Simulation summary

formula	system	method	remark	site-projected s spin magnetisation (PAW sphere) [electrons]	p-orbital spin population in the atom's PAW sphere [electrons]	l = 2 spin population in the atom's PAW augmentation sphere [electrons]
amorphous InGaZnO4 (cooled at 3 K/ps)	In atom (neighbours O at 2.16, 2.16, 2.24 and 2.32 Å; nearest metal Zn at 3.29 Å; 1.96 Å from the defect) with the most spin in its sphere at an O vacancy (charge +1; the missing O was bonded to 1 In, 1 Ga and 1 Zn; nearest metals In at 2.0 Å, Zn at 2.0 Å, Ga at 2.6 Å, Ga at 3.2 Å and In at 3.8 Å)	LAK on r2SCAN geometries	a learned potential made the glass; it may ionize in a larger cell; this form is never the stable one in HSE06	0.180	0.082	-0.003